Computed values

## PtPd4Ni4 (space group I4/mmm), Ni-site Au (Au_Ni), on 1 of 12 sublattice sites
DFT-LDA results
remark: doubtful: it includes the strain energy of another functional's geometry
substitution energy: 0.52 eV